The (100) surface of MgZn2Se3 (I-4m2) (6.1 Å film) was studied in r²SCAN, where its theoretical E_gap equals 2.55 eV.
The (100) surface plane of ZnAlNO (#29) (5.5 Å film) was studied in HSE06, where its E_vac − E_CBM equals 2.73 eV.
Within PBEsol, the (100) surface plane of gallium(III) arsenide (#136) (17.3 Å film) is found to have a γ_surf of 0.44 J m⁻². Measurements on GaAs (zinc-blende, F-43m) find a surface energy of 0.86 J/m² ((110) face).
Within r2SCAN+rVV10, the neutral Y vacancy (5-fold site) in Y2FeC2 (#12) (30-atom cell) is found to have a N(E) within ~0.4 eV of EF of 0.430 states/eV per atom, a spin polarization near EF of -2.51 %, a total magnetic moment per cell of 9.285 Bohr magnetons and a maximum site-projected spin moment of 2.195 Bohr magnetons.
Within LDA, In4AsSb3 (#12) is found to have a N(E) within ~0.2 eV of EF of 0.602 states/eV per atom.
Co replacing Ni in barium nickel trioxide (#186) (1 in 6) was studied in PBEsol, where its unit-cell edge length a equals 5.581 Å, its cell length c equals 4.787 Å, its average distance from the dopant site to its 6 nearest neighbors equals 1.868 Å and its relative change in volume per atom equals -0.309 %.
Ta4VCrC4 (#166) was studied in PBEsol+DMFT, where its largest long-lived d-shell local moment in the paramagnetic state equals 1.397 Bohr magnetons and its highest instantaneous on-site magnetic moment of the d electrons equals 2.272 Bohr magnetons.
The (100) surface plane of Ge2Si2C (#44) (7.1 Å film) was studied in AM05 (remark: doubtful: it includes the strain energy of another functional's geometry), where its γ_surf equals 1.13 J m⁻².